Computed values

2H-TaS2, NSP calculation by r²SCAN+D4 -> volumetric mass density 6.90 g/cm³, DOS at the Fermi level 0.762 per eV per atom; vs measured: TaS2 (hexagonal, P63/mmc): density 6.86 g/cm³
Th2Co2In (space group P4/mbm) by r²SCAN+rVV10 -> volumetric mass density 11.30 g/cm³, decomposition energy ΔEd (compound minus competing phases) 36 meV atom⁻¹, cohesive energy Ec 5.32 eV atom⁻¹, DOS at the Fermi level 0.76 per eV per atom
CsAuSnSe3 (space group C2/m) by r²SCAN+rVV10 -> volumetric mass density 5.70 g/cm³, decomposition energy ΔEd (compound minus competing phases) 17 meV atom⁻¹, cohesive energy Ec 3.36 eV atom⁻¹
Li2MgSiSe4 (space group Pmn2_1) by r2SCAN -> volumetric mass density 3.36 g/cm³, decomposition energy ΔEd (compound minus competing phases) -1 meV atom⁻¹, cohesive energy Ec 3.60 eV atom⁻¹